First-principles data

crystal, symmetry, system, functional, remark, result
CuO, P42/mmc, +3% biaxial strain in the (001) plane, DFT-LDA, -, DOS near E_F (about ±0.2 eV) 0.519 states/eV per atom; mean carrier speed at the Fermi energy 3.198 10⁵ m/s; energy difference ΔE with respect to the unstrained lattice 12.25 meV/atom; avg. in-plane stress (+ = tension) 6.111 GPa
TiNbSr2O6, P4/mmm, "+2% strain along [001], no Poisson relaxation", optB86b-vdW, -, DOS near E_F (about ±0.2 eV) 0.208 states/eV per atom
PtCu2Ag, F-43m, under 6 GPa pressure, r2SCAN meta-GGA, -, DOS near E_F (about ±0.2 eV) 0.281 states/eV per atom; mean carrier speed at the Fermi energy 8.769 10⁵ m/s
AlB2-type lutetium diboride, -, "-1.5% biaxial strain parallel to (0001), zero out-of-plane strain", r2SCAN meta-GGA, -, DOS near E_F (about ±0.2 eV) 0.267 states/eV per atom; mean carrier speed at the Fermi energy 7.267 10⁵ m/s; energy difference ΔE with respect to the unstrained lattice 8.824 meV/atom; avg. in-plane stress (+ = tension) -7.939 GPa
1T-cobalt ditelluride, -, -, r2SCAN meta-GGA, -, DOS near E_F (about ±0.2 eV) 0.452 states/eV per atom; mean carrier speed at the Fermi energy 6.177 10⁵ m/s
SbBAs2, P-3m1, -, DFT-LDA, -, DOS near E_F (about ±0.2 eV) 0.324 states/eV per atom
Pt3Ir3Ti2B2, P4mm, under 12 GPa pressure, PBE+rVV10L, -, DOS near E_F (about ±0.2 eV) 0.512 states/eV per atom
Sn2Cu3Ag3, Pm, uniaxial strain ε = +3% along [100], DFT (PBE), "doubtful: the k-mesh, or the interpolation on it, may be too coarse", DOS near E_F (about ±0.2 eV) 0.277 states/eV per atom